Computed values

* amorphous SiO2 surface model (OH coverage = 4.1 nm⁻²), band of the antisymmetric Mo-Cl stretch of Cl bonded to Mo (one mode per cell) at the reacting site after the step O-H* + (O)2MoCl3* → (O)3MoCl2* + HCl (earlier: MoCl5 binds at O-H and loses Cl as HCl, then the grafted group loses Cl as HCl to another O-H), simulation cell of 1.5 nm²: r²SCAN+rVV10 (remark: not checked against measurements; one small patch, and a learned potential made the glass; the product may have lower forms; less sure, as it couples to atoms that were held) infrared band strength per cell for out-of-plane polarisation 12 km/mol